Q: What does r²SCAN give for Sc2FeAlSi [Pmc21, #26]?
A: The formation energy is -0.44 eV/atom.

Q: What does r²SCAN give for manganic fluoride (MnF3) [Pm-3m, #221]?
A: The formation energy is -2.84 eV/atom.
Experimentally, MnF3 (C2/c) has a formation enthalpy of -261 kcal/mol (298.15 K).